Simulation summary

Task: estimate the r²SCAN result for gamma-CuTi-type TiAg.
Answer: electronic density of states near the Fermi level (within about 0.4 eV) 0.502 states/eV per atom

Q: What does GGA-PBE give for Mo18B11P [Amm2, no. 38]?
A: The electronic density of states near the Fermi level (within about 0.4 eV) is 0.572 states/eV per atom.

Task: estimate the DFT-LDA result for NbVN2 [P-6m2].
Answer: electronic density of states near the Fermi level (within about 0.4 eV) 0.220 states/eV per atom

Task: estimate the GGA-PBEsol result for a neutral aluminum antisite on the palladium site (next to 6 Al and 7 Pd) in Pd5Al3 [Pbam, no. 55] (32-atom host supercell).
Answer: electronic density of states near the Fermi level (within about 0.4 eV) 0.341 states/eV per atom

In experiments on MnCo2Si (Fm-3m), the ordered moment is 3.57 μB (Heusler, for Mn).
Task: estimate the GGA-PBEsol result for L21 MnCo2Si.
Answer: electronic density of states near the Fermi level (within about 0.4 eV) 0.386 states/eV per atom, DOS spin polarization near E_F 57.78 % and maximum local spin moment 2.934 μB

Task: estimate the GGA-PBE result for a chlorine-for-tellurium substitution (site 2 of 2) in In4Te3 [R-3m, no. 166] (8.33% Cl-doped).
Answer: electronic density of states near the Fermi level (within about 0.4 eV) 0.413 states/eV per atom

Q: What does DFT-LDA give for HfNbW4Zr2Si8 [Pm, no. 6]?
A: The electronic density of states near the Fermi level (within about 0.4 eV) is 0.521 states/eV per atom.

Q: What does GGA-PBEsol give for a neutral platinum antisite on the zinc site in PtZnGa2Al2 [R3m, no. 160] (24-atom host supercell)?
A: The electronic density of states near the Fermi level (within about 0.4 eV) is 0.329 states/eV per atom.

Task: estimate the GGA-PBEsol result for CoNiSi4 [C2/m, no. 12].
Answer: electronic density of states near the Fermi level (within about 0.4 eV) 0.185 states/eV per atom

Task: estimate the GGA-PBE result for a sheet of Ge2S2TeSe.
Answer: electronic density of states near the Fermi level (within about 0.4 eV) 0.321 states/eV per atom

Task: estimate the DFT-LDA result for a neutral Mo vacancy (site 2 of 2) in WMo2VS8 [Pmm2] (24-atom cell).
Answer: electronic density of states near the Fermi level (within about 0.4 eV) 0.612 states/eV per atom, net spin magnetic moment per cell 0.003 μB and maximum local spin moment 0.001 μB

Task: estimate the vdW-DF result for Re substituting for Cr in CrSi2 [I4/mmm] (1 in 9).
Answer: electronic density of states near the Fermi level (within about 0.4 eV) 0.154 states/eV per atom

Q: What does DFT-LDA give for a neutral vacancy on the platinum sublattice in PtCu4 [Immm, no. 71] (35-atom host supercell)?
A: The electronic density of states near the Fermi level (within about 0.4 eV) is 0.350 states/eV per atom.

Task: estimate the PW91 result for a neutral vacancy on the molybdenum sublattice (site 1 of 2) in WMoN2 [P3m1, no. 156] (32-atom simulation cell, -2% equibiaxial strain parallel to (0001)).
Answer: electronic density of states near the Fermi level (within about 0.4 eV) 0.340 states/eV per atom

Q: What does r2SCAN+rVV10 give for Ga4Al3BN4As4 [P3m1, no. 156]?
A: The electronic density of states near the Fermi level (within about 0.4 eV) is 0.102 states/eV per atom.

Q: What does DFT-LDA give for cubic Laves phase CaAl2?
A: The electronic density of states near the Fermi level (within about 0.4 eV) is 0.498 states/eV per atom.

Task: estimate the GGA-PBEsol result for the (11-20) facet of CoTe [P63/mmc, no. 194] (t_film = 5.9 Å).
Answer: electronic density of states near the Fermi level (within about 0.4 eV) 1.085 states/eV per atom

Task: estimate the r²SCAN result for Ir2Si3 [P-3m1].
Answer: electronic density of states near the Fermi level (within about 0.4 eV) 0.209 states/eV per atom

Q: What does GGA-PBE give for a neutral lithium antisite on the lead site in Li3Pb [Fm-3m, no. 225] (32-atom host supercell)?
A: The electronic density of states near the Fermi level (within about 0.4 eV) is 0.311 states/eV per atom.

Task: estimate the GGA-PBE result for an indium-for-bismuth substitution (site 3 of 3) in CoBi3 [Pnma, no. 62] (4.17% In-doped).
Answer: electronic density of states near the Fermi level (within about 0.4 eV) 0.653 states/eV per atom

Q: What does GGA-PBEsol give for a neutral W-on-Nb antisite in NbW3 [Cmmm] (36-atom cell)?
A: The electronic density of states near the Fermi level (within about 0.4 eV) is 0.449 states/eV per atom.

Task: estimate the GGA-PBEsol result for Sb substituting for Sn (site 1 of 4) in Sn2Si5 [R3m] (1 in 12).
Answer: electronic density of states near the Fermi level (within about 0.4 eV) 0.168 states/eV per atom

Task: estimate the GGA-PBEsol result for a neutral vacancy on the carbon sublattice (site 3 of 3) in Hf2Ti2C3N [R3m, no. 160] (32-atom host supercell).
Answer: electronic density of states near the Fermi level (within about 0.4 eV) 0.246 states/eV per atom

Q: What does r²SCAN give for InGaAl2Sb4 [P222, no. 16]?
A: The electronic density of states near the Fermi level (within about 0.4 eV) is 0.346 states/eV per atom.

Task: estimate the GGA-PBE result for a neutral aluminum antisite on the tellurium site in InAlTe2 [R-3m, no. 166] (28-atom host supercell).
Answer: electronic density of states near the Fermi level (within about 0.4 eV) 0.248 states/eV per atom

Q: What does vdW-DF2 give for Hf2ZrBC2 [P3m1, no. 156]?
A: The electronic density of states near the Fermi level (within about 0.4 eV) is 0.257 states/eV per atom.

Q: What does SCAN give for Pd (remark: doubtful)?
A: The electronic density of states near the Fermi level (within about 0.4 eV) is 1.576 states/eV per atom.

Q: What does DFT-LDA give for AgGa2 [P4/mmm]?
A: The electronic density of states near the Fermi level (within about 0.4 eV) is 0.338 states/eV per atom.

Q: What does RPBE give for SnSi3C2Ge2 [P3m1, no. 156] (remark: doubtful)?
A: The electronic density of states near the Fermi level (within about 0.4 eV) is 0.108 states/eV per atom.

Task: estimate the GGA-PBE result for Bi substituting for Pb in PbGe [F-43m] (25% Bi).
Answer: electronic density of states near the Fermi level (within about 0.4 eV) 0.285 states/eV per atom

Task: estimate the GGA-PBEsol result for Ga substituting for Ge (5-fold site) in CaBe2Ge2 [Cmme] (1 in 12).
Answer: electronic density of states near the Fermi level (within about 0.4 eV) 0.171 states/eV per atom

Q: What does GGA-PBEsol give for a neutral vacancy on the oxygen sublattice (site 2 of 2) in CsRbOs4O12 [I-4m2, no. 119] (36-atom host supercell)?
A: The electronic density of states near the Fermi level (within about 0.4 eV) is 0.535 states/eV per atom.